r2SCAN with HSE06 band edges predicts that carbon at the oxygen position in cristobalite-type BAsO₄ [I4̄] (under the most favorable growth conditions for the defect) (remark: further charges may be stable) has a defect formation energy at the valence band maximum (q = +3) of 0.03 eV. r2SCAN with HSE06 band edges predicts that lanthanum at the barium position in PdBaTeO₆ [P312] (reservoirs: phases into which the host would decompose) (remark: further charges may be stable) has a defect formation energy at the valence band maximum (q = +1) of -1.47 eV and a defect formation energy at the valence band maximum (q = 0) of 0.80 eV. r2SCAN with HSE06 band edges gives praseodymium at the barium position in Ga₄BaO₇ [Pmn2₁] (under the most favorable growth conditions for the defect) a defect formation energy at the valence band maximum (q = +1) of -2.27 eV, a defect formation energy at the valence band maximum (q = 0) of 2.28 eV and a defect formation energy at the valence band maximum (q = -1) of 6.89 eV. r2SCAN with HSE06 band edges predicts that a lanthanum antisite on the barium site in BiLaBa₂O₆ [C2/m] (under the most favorable growth conditions for the defect) has a defect formation energy at the valence band maximum (q = +1) of -1.44 eV. r2SCAN with HSE06 band edges predicts that Al on Ge's site in BaGe4O9 [P321] (site 1a at 0 0 0, in the growth that favours it most) (remark: The perfect crystal gains by a distortion that a defect or a carrier set off in another calculation, so it is probably unstable at 0 K, and these numbers are for the undistorted form) has a defect formation energy at the valence band maximum (q = 0) of 1.62 eV and a defect formation energy at the valence band maximum (q = -1) of 3.25 eV. r2SCAN with HSE06 band edges predicts that holmium at the hafnium position in monoclinic HfO₂ [P2₁/c] (under the most favorable growth conditions for the defect) has a defect formation energy at the valence band maximum (q = 0) of 1.82 eV and a defect formation energy at the valence band maximum (q = -1) of 2.59 eV. r2SCAN with HSE06 band edges gives tin at the bismuth position in Bi₁₂GeO₂₀ [I23] (under the most favorable growth conditions for the defect) a defect formation energy at the valence band maximum (q = +1) of -0.57 eV. r2SCAN with HSE06 band edges predicts that rhenium at the molybdenum position in layered hexagonal MoMgN₂ (under the most favorable growth conditions for the defect) has a defect formation energy at the valence band maximum (q = +1) of -0.07 eV and a defect formation energy at the valence band maximum (q = 0) of 1.12 eV. r2SCAN+rVV10 with HSE06 band edges gives Gd on Pb's site in galena (PbS) [Fm-3m] (in the growth that favours it most) (remark: further charges may be stable) a defect formation energy at the valence band maximum (q = +1) of -0.55 eV and a defect formation energy at the valence band maximum (q = 0) of 0.26 eV. r2SCAN with HSE06 band edges gives Mn on Zn's site in K2Zn(H2P2O7)2·2H2O [P-1] (in the growth that favours it most) a defect formation energy at the valence band maximum (q = 0) of 0.18 eV. r2SCAN with HSE06 band edges predicts that tungsten at the antimony position in DyBa₂SbO₆ [Fm3̄m] (under the most favorable growth conditions for the defect) (remark: further charges may be stable) has a defect formation energy at the valence band maximum (q = +1) of -3.55 eV, a defect formation energy at the valence band maximum (q = 0) of 0.55 eV and a defect formation energy at the valence band maximum (q = -1) of 5.15 eV. r2SCAN+rVV10 with HSE06 band edges predicts that Cl on O's site in Sn3O4 [P21/c] (site 4e at 0.23 0.68 0.5, in the growth that favours it most) has a defect formation energy at the valence band maximum (q = +1) of -0.09 eV.